DFT-PBEsol run on Ti2Ni3Si4 (Cmce) finished: Debye temperature from elastic constants = 545.5 K
DFT-PBEsol run on HfSnSe2Te2 (C2/m), (100) surface, 6.2 Å film finished: theoretical band gap = 0.0 eV
TM run on YInV2O8(100) (I-4m2), thickness t = 10.5 Å (remark: doubtful: it includes the strain energy of another functional's geometry) finished: specific surface energy = 0.7 J/m^2
DFT-PBEsol run on Mn3CuAl4 (P4/mmm), Zn substituting for Mn (site 2 of 2), 1 in 12 finished: substitution energy = 0.6 eV
B3PW91 run on chalcostibite CuSbS2 (Pnma) finished: theoretical maximum bandgap in the neighbourhood of the Fermi energy = 1.977 eV, theoretical E_LUMO − E_HOMO = 1.977 eV; vs expt.: band gap = 1.5 eV
r2SCAN+SOC run on Ti3Ga(111) (Pm-3m), thickness t = 6.9 Å finished: specific surface energy = 2.1 J/m^2
SevenNet-0 (machine-learned potential) run on Ta2AgAl3(10-10) (P63/mmc), thickness t = 4.5 Å finished: specific surface energy = 1.5 J/m^2
DFT (LDA) run on Ta2NbN3 (Amm2) (remark: doubtful: the average over energy may be far from the value at the Fermi level itself, and can even change the other way) finished: density of states N(E) averaged over approximately EF ± 0.4 eV = 0.113 states/eV per atom
DFT-r2SCAN run on MgSbSe2I(100) (C2/m), thickness t = 6.6 Å finished: ionization potential = 5.7 eV
DFT-PBEsol run on K3CdH5 (I4/mcm) finished: volumetric mass density = 2.383 g cm⁻³, mean nearest-neighbor separation = 2.227 Å, lattice constant a = 7.520 Å, cell parameter along the c axis = 11.57 Å, average nearest-neighbor distance around Cd (CN = 4) = 1.814 Å
DFT-PBEsol run on Rb2CaAgF6 (P4/mmm), Vac_F^× (next to 2 Ca), calculated in a cell of 30 atoms finished: density of states N(E) averaged over approximately EF ± 0.4 eV = 0.171 states/eV per atom
DFT-HSE06 run on K5AuCl4(110) (C2/m), thickness t = 12.6 Å finished: theoretical smallest direct gap = 3.982 eV